Calculated properties

* elemental ruthenium [P6_3/mmc, hexagonal], Si solute atom at the (0001) surface, (01-19) vicinal slab, no reconstruction, alternating A/B steps, avg. terrace width 10.5 Å, step type: B (close-packed, triangular microfacet), coverage: 1 Si per 8.1 Å of step, adatom site: terrace hcp: DFT-PBEsol (remark: converged only to about 0.04 eV) work function minus that of the bare surface -0.03 eV
* gaseous Si(iPr)F3⁻, doublet, anion of: trifluoro(isopropyl)silane: ωB97X-D3(BJ) (remark: the ion is at best metastable) Hirshfeld charge of the silicon atom 0.18 e, net Hirshfeld charge on the isopropyl fragment -0.29 e, minimum Hirshfeld atomic charge q(F) -0.30 e, maximum Hirshfeld atomic charge q_max(F) -0.28 e, Hirshfeld spin on Si 0.68, Hirshfeld spin population on the isopropyl ligand 0.09
* Zn and Zr co-doped wurtzite GaN (16.7% and 16.7% of cation sites, respectively), single-domain (0001) epitaxial film, 0% biaxial strain, alloy modeled by one Ga32Zn8Zr8N48 SQS: r²SCAN+rVV10 (remark: not checked against measurements) elastic stiffness coefficient c11 (Voigt notation) 292 GPa, elastic stiffness coefficient c12 (Voigt notation) 138 GPa, elastic stiffness coefficient c13 (Voigt notation) 116 GPa, elastic stiffness coefficient c33 (Voigt notation) 269 GPa, elastic stiffness coefficient c44 (Voigt notation) 76 GPa
* β-Si3N4(0001) with 6.0 OH/nm² and 6.0 NH/nm², reaction O-H* + RuCpEt(CO)2 → O-RuEt(CO)2* + CpH (RuCpEt(CO)2 = dicarbonyl(cyclopentadienyl)(ethyl)ruthenium), lateral cell area 1.50 nm², under 10 Pa of gas: transition-state theory on optB88-vdW//r²SCAN+rVV10 (remark: r2SCAN+rVV10 missed its lab check on sticking probabilities; the slab has a lower form; with estimated vibrations) log10 of the rate constant from the adsorbed state in s⁻¹ at 250 °C -1.5
* gaseous IrF3(NH2)⁺, triplet, cation of: amidotrifluoroiridium: B2GP-PLYP-D3(BJ)//ωB97X-D3(BJ) (remark: a ground state's spin is unsure) triplet-to-singlet electronic energy change -0.25 eV
* atomic O adsorbed on fluorinated monoclinic ZrO2(001), with 7.5 bridging F per nm², coverage 0.93 per nm²: rev-vdW-DF2//r²SCAN+rVV10 (remark: not checked against measurements) adsorption energy E_ads (negative = exothermic) -2.37 eV, adsorption energy relative to ½ O2 0.71 eV
* Br-doped ZnO (P63mc, 2.78% of O sites substituted, 1.2×10²¹ cm⁻³), periodic dopants in charge state q = 0, undoped lattice parameters from r2SCAN, w/o SOC: DFT-r2SCAN (remark: the same calculation in HSE06 missed its lab check) c-axis electron conductivity mass of the pristine host under equivalent rigid-band n-type doping 0.457 m₀, free-carrier optical mass for light polarized perpendicular to c (rigid-band host, equal electron concentration) 0.477 m₀
* amorphous In-Ga oxide (In:Ga = 1:5), H atom (of a hydroxyl; nearest O at 0.995 and 1.69 Å; its O has Ga at 1.96 Å (which has 5 O), In at 2.15 Å (6 O)) at interstitial H (charge +1; as a hydroxyl; nearest metals Ga at 2.4 Å, Ga at 2.5 Å, In at 2.5 Å, Ga at 2.8 Å and Ga at 2.9 Å): HSE06 on r²SCAN geometries (remark: such values missed their lab check, which had only other elements; a learned potential made the glass) electric quadrupole coupling constant C_Q of the ²H nucleus 0.201 MHz, asymmetry parameter η of the electric field gradient tensor 0.12
* vapor-phase abstraction reaction of ZrCl4 with hydrogen atoms producing ZrCl3 and HCl: transition-state theory with Eckart tunneling on ωB97M-V//ωB97X-D3(BJ) (remark: not checked against measurements) log10 k at 100 °C (high-pressure limit, k in cm³ molecule⁻¹ s⁻¹) -15.9, log10 k at 200 °C (high-pressure limit, k in cm³ molecule⁻¹ s⁻¹) -14.6, log10 k at 300 °C (high-pressure limit, k in cm³ molecule⁻¹ s⁻¹) -13.7, log10 k at 400 °C (high-pressure limit, k in cm³ molecule⁻¹ s⁻¹) -13.1
* a-InGaZnO4 at a low density of 4.75 g/cm³, O atom (bonded to 1 In, 1 Ga and 1 Zn; 3.08 Å from the defect) at interstitial H (charge -1; as H on metal; nearest metals In at 1.9 Å, In at 1.9 Å, Ga at 3.2 Å, Ga at 3.2 Å and Zn at 3.3 Å): DFT-r2SCAN (remark: such values missed their lab check; a learned potential made the glass; usually not the lowest form at this charge; includes a lasting rearrangement of the glass) oxygen-17 quadrupolar coupling C_Q 5.69 MHz, asymmetry parameter η of the electric field gradient tensor 0.24
* the Σ9 (552)/(-1-12)[1-10] asymmetric tilt grain boundary in CsCl-type IrAl: r²SCAN + Landauer transport (remark: this method missed its lab check on pure metals' clean boundaries; may not be converged) areal resistance 11.5 fΩ m², mean electron reflection probability for incidence from the (552) grain 78.2 %, mean electron reflection probability for incidence from the (-1-12) grain 78.1 %, Landauer–Büttiker conductance per unit area 0.06771 ×10¹⁵ S/m²
* the gas-phase reaction Hf(MeCp)2Me(OMe) → Hf(MeCp)2HMe + HCHO: r²SCAN-D4//PBE0-D3(BJ) (remark: not checked against measurements) heat of reaction at 298 K (ΔH, negative if exothermic) 243.0 kJ mol⁻¹
* *CF2O → *CF2 + *O over Ir(211): r²SCAN+rVV10//rev-vdW-DF2 (remark: the same calculation in rev-vdW-DF2 missed its lab check) activation energy from the adsorbed reactant 0.81 eV, transition-state energy relative to the gas-phase reactant -0.51 eV
* clean TiN (100) facet, HfCl4 adsorbed on a full inhibitor layer of aniline (bound by aniline → C6H6N* + ½ H2; 4.5 per nm²), less one molecule per cell,, 1.78 nm² supercell: r²SCAN+rVV10 smallest separation between an Hf atom of the molecule and an C atom of an inhibitor 2.66 Å, h(Hf) of the precursor above the uppermost heavy atom of the unperturbed layer 1.0 Å, net Bader charge on the adsorbed molecule -0.11 e
* amorphous indium gallium zinc oxide with an atomic ratio of In:Ga:Zn = 1:3:2, O vacancy holding one H (charge 0; as H on metal; the missing O was bonded to 3 Ga; nearest metals Ga at 1.9 Å, Ga at 1.9 Å, Ga at 2.0 Å, Ga at 3.3 Å and Ga at 3.3 Å): DFT-HSE06 (remark: not checked against measurements; a learned potential made the glass; it may ionize in a larger cell) energy relative to the average of the two neighboring charge states (positive if this form is never stable) 1.01 eV
* aqueous SiF2-Si on an edge of a ten-atom cage cut from silicon and capped with H, as on a (100) face, pre-attack state, target bond denoted by the dash: ωB97M-V/SMD//B3LYP-D4 Si-Si WBO (bond to leaving group) 0.93, IAO atomic charge at the Si centre 1.21 e, intrinsic atomic orbital (IAO) charge of the departing silicon -0.04 e, energy of the highest occupied molecular orbital -9.272 eV, LUMO energy level (E_LUMO, potentially a diffuse state) 0.209 eV
* reaction Rh(EtCp)(chd)* → Rh(cyclo[C(CHCH3)CHCHCHCH])(chd)* + H* on Rh(111), chd: 1,3-cyclohexadiene: harmonic transition-state theory on RPBE//rev-vdW-DF2 log10(k_rev/s⁻¹) at 300 °C, per site at unit coverages 2.1, log10 of the reactive sticking coefficient at 300 °C -13.4
* the gas-phase dissociative ionization e⁻ + SnCl2I → SnCl2 + I⁺ + 2 e⁻: r²SCAN-D4//ωB97X-D3(BJ) (remark: not checked against measurements) E_th (thermochemical, 0 K) 11.33 eV
* elementary step Al(C2H5)2* + NiCl2* → Al(C2H5)2Cl* + NiCl* on Al/Ni-terminated NiAl(110): optB88-vdW//rev-vdW-DF2 (remark: this method puts whole depositions too far uphill) ΔE_rxn (species adsorbed separately) -0.11 eV
* gold dialuminide [Fm-3m, cubic], brittle cleavage parallel to the (111) crystallographic plane, CaF2-type: DFT-r2SCAN (remark: this method missed its lab check; leaves out plastic flow and lattice trapping) critical mode-I stress intensity factor from the Griffith criterion 0.57 MPa m^0.5
* gaseous P(NMe2)3, name: tris(dimethylamino)phosphine: ωB97M-V without VV10//ωB97X-D3(BJ) (remark: not checked against measurements) static electronic polarizability (α_xx + α_yy + α_zz)/3 19.3 Å³
* bare RuAl(110), surface Ru atom (bonded to H, 6 Al and 4 Ru; 0.1 Å above the adsorbate-free surface's top heavy atom) beside reacted AlHMe2 (split into C2H6Al (on Ru) and H (on Ru)), coverage 1.00 per nm²: r²SCAN+rVV10 (remark: other products may be lower) r(Ru-H) 1.82 Å, smallest bonded Ru–Al distance 2.58 Å, maximum bond distance r_max(Ru–Al) 2.63 Å, length of the shortest ruthenium–ruthenium bond 2.90 Å, Ru-Ru bond length (max) 3.04 Å
* antiparallel bilayer PtS2 sliding from AbC AcB to AbC BaC stacking, stacking sequence read from the bottom up, capital letters denote anions: DFT (LDA) (remark: not checked against measurements) in-plane lattice constant held at the single-layer value 3.519 Å, change in the electrostatic potential step (top vacuum minus bottom vacuum) -280.2 mV, switchable vertical polarization in 2D (half the absolute difference in areal dipole density between the two states) 1.241 pC/m, energy barrier to lateral sliding of the layers 30.05 meV per unit cell, sliding barrier per area ΔE/A 2.803 meV Å⁻², τ_max for interlayer sliding 708 MPa
* gas-phase dissociative ionization e⁻ + MoO(Me-amd) → Mo(Me-amd)⁺ + O + 2 e⁻, Me-amd: N,N'-dimethylacetamidinato: B2GP-PLYP-D3(BJ)//ωB97X-D3(BJ) (remark: not checked against measurements) E_th (thermochemical, 0 K) 12.50 eV
* zinc-blende indium monophosphide, point defect F_P, relaxed off-site F configuration, +2 charge state: DFT-r2SCAN (remark: rough, as a distortion around the defect is nearly unstable) on-site force constant of F along the softest direction 1.2 eV/Å², middle eigenvalue of the on-site force-constant matrix of F 2.4 eV/Å², on-site spring constant k_max of fluorine in the direction of greatest stiffness 5.6 eV/Å²
* unsupported 7-cation-layer HfO2 (100) slab cleaved from the antipolar Pbca phase, indices defined for lattice constants 10.0, 5.2, 5.0 Å, nothing adsorbed: r²SCAN+rVV10 (remark: this method missed its lab check) interlayer relaxation between cation layers 1 and 2 relative to the bulk (numbered from the surface with the higher vacuum level) -2.3 %, interlayer relaxation between cation layers 2 and 3 relative to the bulk (numbered from the surface with the higher vacuum level) 0.1 %, interlayer relaxation between cation layers 3 and 4 relative to the bulk (numbered from the surface with the higher vacuum level) -0.1 %, interlayer relaxation between cation layers 4 and 5 relative to the bulk (numbered from the surface with the higher vacuum level) 0.0 %, interlayer relaxation between cation layers 5 and 6 relative to the bulk (numbered from the surface with the higher vacuum level) -1.0 %, interlayer relaxation between cation layers 6 and 7 relative to the bulk (numbered from the surface with the higher vacuum level) 5.0 %
* aqueous cleavage of the Si-H bond of SiH(SiH3)2-H (a cluster model of silicon) by HF with HCl, 3 more waters included explicitly, 1 mol dm⁻³ etchant with its components already associated, proceeds directly with no adduct: LC-ωPBE-D3(BJ)/SMD//B3LYP-D4 (remark: this method missed its lab check) overall free-energy barrier ΔG‡ (25 °C, largest climb from the reactants or any earlier minimum) 98.5 kJ mol⁻¹, log10 of the Eyring rate constant per bond (s⁻¹) at 25 °C and 1 M preassociated etchant -4.5
* distorted form of the adsorbate-free c-TaN(100) surface, C atom (bonded to H and 2 C, and to Ta of the surface; C-C 1.49 Å, C-surface Ta 2.32 Å) of intact adsorbed pyridine, coverage 0.65 × 10¹⁴ cm⁻²: r²SCAN on r²SCAN+rVV10 geometries (remark: the thin slab distorts; the surface is metastable, as it has a lower form) Bader atomic charge q(C) in the electronic ground state -0.22 e, QTAIM charge of C in the presence of the core hole, including the hole's charge -1.13 e, Bader electrons gained by the adsorbate upon core-hole creation (overestimates the charge transfer) 0.63
* h-BN on monolayer WSe2, N atom (bonded to 3 B at 1.44 Å; 5.1 Å into the h-BN from the interface) in a stack: PBEsol ΔSCF on HSE06+D3(BJ) geometries (remark: atoms' shifts narrowly missed their lab check; one small model of the interface) core-level N 1s binding-energy shift (relative to the mean line inside the h-BN) 0.00 eV, initial-state part of the N 1s shift (relative to the mean line inside the h-BN) 0.00 eV, final-state (screening) part of the N 1s shift (relative to the mean line inside the h-BN) 0.00 eV
* clean Pt(111) surface, reaction Ru(tmm)(CO)3 → C7H5O3Ru* + H* (by C-H scission; Ru(tmm)(CO)3 = tricarbonyl(trimethylenemethane)ruthenium) at a full inhibitor layer of ethanol (bound by EtOH → C2H5O* + ½ H2; 4.2 per nm²), less one molecule per cell,, 1.67 nm² supercell: r²SCAN+rVV10 Bader charge of the reacting C atom at the transition state -0.20 e, Bader charge of the reacting H atom at the transition state 0.04 e
* gaseous n-C6H14⁺, doublet, cation of: hexane: ωB97X-D3(BJ) shortest bond distance r(C–H) 1.097 Å, greatest internuclear distance among the carbon–hydrogen bonds 1.107 Å, minimum bond length d_min(C–C) 1.535 Å, largest bonded C–C distance 1.599 Å
* gas-phase dissociation SiH2(NMe2)2 → SiH2(NMe2) + NMe2: B2GP-PLYP-D3(BJ)//ωB97X-D3(BJ) (remark: not checked against measurements) bond dissociation energy at 0 K 3.93 eV